DFT results

[r2SCAN+rVV10] cubic perovskite CsCaCl3 (space group Pm-3m), -1.5% biaxial strain in the (110) plane (remark: without LO-TO splitting): ω_max(Γ) = 313 cm⁻¹
[PBEsol] trigonal ordered MgS0.5Se0.5 (space group P3m1): unit-cell edge length a = 4.119 Å, c = 6.606 Å, ρ_calc = 2.731 g/cm^3, average nearest-neighbor distance = 2.478 Å, shortest S–neighbor distance in the first coordination shell = 2.448 Å, largest S–ligand distance in the first coordination shell = 2.477 Å
[PBEsol] monoclinic Zn5HgTe6 (space group Pm): harmonic average of the effective mass of holes over crystal directions = 0.150 m0
[GFN1-xTB (tight binding)] orthorhombic ordered In0.5Ga0.5P (space group Pmn21), -2.25% biaxial strain in the (001) plane: V/N = 23.5 A^3/atom
[PBE+D3(BJ)] monoclinic PtHfS4 (space group P2/m), +1% uniaxial strain along [100]: lowest optical phonon frequency at Γ (imaginary shown as negative) = -84.09 cm⁻¹
[r2SCAN] alpha-molybdenum disilicide, -0.75% biaxial strain in the (110) plane: calculated bandgap = 0.00 eV
[LDA] tetragonal Sb2Sr2CaCu2O8 (space group I4/mmm) (remark: doubtful): electronic density of states near the Fermi level (within about 0.4 eV) = 0.164 states/eV per atom
[PBE] rhombohedral Al2GaInO6 (space group R3), +1.6% biaxial strain in the (0001) plane: calculated direct gap Eg,dir = 2.864 eV
[optB88-vdW] orthorhombic HgPNI2 (space group Amm2), at 1 GPa: calculated bandgap = 0.96 eV
[Stillinger-Weber (force field)] trigonal ordered Hg0.5Zn0.5Te (space group P3m1), -1.5% biaxial strain in the (0001) plane: E_strain = 3.682 meV atom⁻¹, direction-averaged in-plane stress σip (positive for tension) = -1.251 GPa
[PW91] monoclinic Rh6ScC2S2 (space group Pm), +3% biaxial strain in the (100) plane, other dimensions held: electronic density of states near the Fermi level (within about 0.4 eV) = 0.612 states/eV per atom
[LDA] monoclinic ReMoTe4 (space group Cm) (remark: doubtful: it includes the strain energy of another functional's geometry): ΔEf = -0.08 eV per atom
[PBE] monoclinic W2ZnCdO8 (space group P2) (remark: doubtful): harmonic average of the effective mass of holes over crystal directions = 2.232 m0
[PBEsol] SnPbGe2 (space group P-4m2): lowest optical phonon frequency at Γ (imaginary shown as negative) = 31.97 cm⁻¹
[MACE-MPA-0 (machine-learned potential)] FeCoB2 (space group Pmn21): lowest optical phonon frequency at Γ (imaginary shown as negative) = 183.9 cm⁻¹
[PBEsol+U] TiVO4 (space group I-4m2), +2% biaxial strain in the (110) plane: electronic density of states near the Fermi level (within about 0.2 eV) = 0.556 states/eV per atom, spin polarization near the Fermi level = 100 %, max. atomic spin moment ms = 1.123 μ_B